DFT results

LDA (VWN) run on Zr3CuAu2Ga3Sn3 (P-1) (remark: doubtful: it includes the strain energy of another functional's geometry) finished: ΔE_mix vs. Pmmm ZrAuGaSn and Pmmm ZrCuGaSn = 4.618 meV per atom